triclinic ZrHf<sub>3</sub>S<sub>7</sub>Se [P1, triclinic], Nb-for-Hf substitution (site 2 of 3), 1 out of 6
functional: PET-OMat-S (machine-learned potential)
remark: doubtful: it includes the strain energy of another functional's geometry
substitution energy E<sub>sub</sub>: 2.27 eV

orthorhombic Pt<sub>2</sub>NbSi<sub>3</sub> [Pmc2<sub>1</sub>, orthorhombic], neutral Si vacancy (next to 2 Nb, 4 Pt and 2 Si), 24-atom supercell
functional: DFT (LDA)
avg. 1NN radial relaxation around the defect (+ outward, − inward): 0.007 Å
maximum host-atom displacement: 0.170 Å